First-principles data

Au incorporated on the Zn sublattice (Au_Zn) (site 2 of 2) in MgRh₄Zn₂Ge (P4/mmm, tetragonal) (1 in every 8 substituted) was studied in r²SCAN+rVV10, where its D(E) averaged from about 0.4 eV below to about 0.4 eV above EF equals 0.361 states/eV per atom.

Within r2SCAN meta-GGA, the (010) facet of Zn₂SnAs₃ (Cc, monoclinic) (18.3 Å thick film) is found to have a mean distance to the closest neighbouring atom of 2.460 Å, a vertical distance between the film's topmost and bottommost nuclei of 16.84 Å and a minimum interatomic distance of 2.397 Å.

Within HSE06 hybrid DFT, the (010) facet of GeSi₃C₃Sn (Amm2, orthorhombic) (13.8 Å thick film) (remark: doubtful: it includes the strain energy of another functional's geometry) is found to have a surface formation energy of 1.58 J m-2.

Within HSE06 hybrid DFT, Ba₅SnS₆ (C2/m, monoclinic) is found to have an average distance from Ba to its 6 nearest neighbors of 3.178 Å.

Within HSE06 hybrid DFT, the (11-20) facet of BaNiCu₂ (R3m, rhombohedral) (4.2 Å thick film) is found to have a theoretical band gap of 0.00 eV.

Within HSE06 hybrid DFT, the (11-20) facet of barium fluorosilicate (R-3m, rhombohedral) (10.8 Å thick film) is found to have a theoretical minimum direct band gap of 9.173 eV.

The (100) facet of TaNb₆ (I4/mmm, tetragonal) (6.5 Å thick film) was studied in HSE06 hybrid DFT, where its theoretical band gap equals 0.00 eV.

Zn incorporated on the Cu sublattice (Zn_Cu) in copper aluminum diselenide (P4₂/m, tetragonal) (1 in every 8 substituted) was studied in DFT (PBEsol) (remark: doubtful: the cell's symmetry or starting geometry may have kept it from a lower structure), where its theoretical maximum bandgap in the neighbourhood of the Fermi energy equals 1.564 eV and its theoretical HOMO-LUMO energy gap ΔEHL equals 0.000 eV. Measurements on undoped CuAlSe2 (phase not stated) find a band gap of 2.72 eV (78 K, direct, A transition, absorption).

NaBa₃BiO₆ (R-3c, rhombohedral) was studied in HISS, where its theoretical maximum bandgap in the neighbourhood of the Fermi energy equals 4.577 eV and its theoretical HOMO-LUMO energy gap ΔEHL equals 4.577 eV.

Cd incorporated on the Cu sublattice (Cd_Cu) in a sheet of CuC₄N₂H₄Cl₂ (1 in every 4 substituted) was studied in DFT-LDA (remark: doubtful: the run may have ended in a false, metastable or unconverged electronic or spin state), where its cell spin magnetic moment equals 0.000 μB and its largest single-site spin moment (m_max) equals 0.000 μB.

Within r²SCAN+D3(BJ), Hf incorporated on the Ta sublattice (Hf_Ta) in Ta₂PdSe₆ (C2/m, monoclinic) (1 in every 6 substituted) is found to have an energy of substitution of -1.14 eV.

Within DFT (PBEsol), TaNbPd₁₀Ag₄ (Cmmm, orthorhombic) is found to have a D(E) averaged from about 0.4 eV below to about 0.4 eV above EF of 0.462 states/eV per atom, a G_VRH of 70.00 GPa, an E_Hill of 186.1 GPa, an ω_max(Γ) of the simulation cell of 227.4 cm^-1, a formation energy referenced to the I4/mmm phases of NbPd₅Ag₂ and TaPd₅Ag₂ of -0.078 meV per atom and a Voigt-Reuss-Hill Poisson ratio ν_VRH of 0.329.